Calculated properties

Task: estimate the HSE06 result for a Na atom occupying a K lattice site in KHO [P21/c] (1 in every 24 substituted) (remark: doubtful: the cells may differ in a second way, such as a distortion that only some of them made, so their differences needn't come from the stated change).
Answer: unit-cell parameter a 5.726 Å, lattice parameter c 7.901 Å and atomic volume change ΔΩ/Ω_0 -1.262 %

Task: estimate the vdW-DF-C09 result for GaInAg2Sr [Imm2] (remark: doubtful: it includes the strain energy of another functional's geometry).
Answer: formation enthalpy -0.32 eV atom⁻¹

Q: What does HISS give for a 2D sheet of SnHf2S5Se [Cm] (2 monolayers)?
A: The calculated smallest valence-to-conduction band gap at the same k-point is 2.404 eV.

Task: estimate the AK13 result for W2MoSe2S2Te2 [Cm].
Answer: calculated bandgap energy 1.18 eV

Task: estimate the HSE06+D3(BJ) result for a neutral vacant S site (next to 1 Hf and 2 Nb) in Nb2HfSnS8 [P2/m] (24-atom host supercell, chemical potentials taken from the elemental phases) (remark: doubtful: it includes the strain energy of another functional's geometry).
Answer: ΔE_f 2.75 eV

Task: estimate the HSE06 result for a Cd atom occupying an Ag lattice site (4-fold site) in Al4ZnAg3Sr2 [C222] (1 in every 9 substituted).
Answer: near-Fermi-level density of states (DOS, window half-width ≈ 0.4 eV) 0.386 states/eV per atom

Task: estimate the PBEsol result for a Mg atom occupying an Ag lattice site in Ag2PtY [I4/mmm] (1 in every 18 substituted).
Answer: substitution energy E_sub -0.11 eV

Task: estimate the r2SCAN result for a neutral vacant Cu site (site 1 of 4) in In3Cu8Mg [P3m1] (36-atom host supercell, chemical potentials taken from the elemental phases).
Answer: ΔE_f 0.93 eV

Task: estimate the MS1 result for the MgCN2(110) surface [I-42d] (film 6.3 angstroms in thickness).
Answer: CBM depth below vacuum 1.79 eV

Task: estimate the LDA result for a (100) slab of Ga3ZnY (thickness ≈ 8 Å) (remark: doubtful).
Answer: near-Fermi-level density of states (DOS, window half-width ≈ 0.2 eV) 0.327 states/eV per atom

Task: estimate the PET-OMAD-S+D3(BJ) (machine-learned potential) result for CdAg2GeS4 [Pmn21].
Answer: formation enthalpy -0.39 eV atom⁻¹

Task: estimate the r2SCAN+D3(BJ) result for a sheet of Bi2Sb4S4Te5 [Cm] (1 layer).
Answer: IP 5.29 eV

Q: What does MACE-MPA-0 (machine-learned potential) give for Ni5Co4 [I4/mmm]?
A: The incompressibility is 220 GPa.

Q: What does r2SCAN give for the PtIr8(100) surface [I4/mmm] (film 4.1 angstroms in thickness)?
A: The work function Φ is 4.83 eV.

Q: What does LDA give for Zn3BeS4 [P-43m]?
A: The incompressibility is 91 GPa.

Task: estimate the LDA result for a neutral vacant Al site (site 2 of 5) in Al12Ga3Zn [P4/mmm] (32 atoms per supercell).
Answer: near-Fermi-level density of states (DOS, window half-width ≈ 0.4 eV) 0.400 states/eV per atom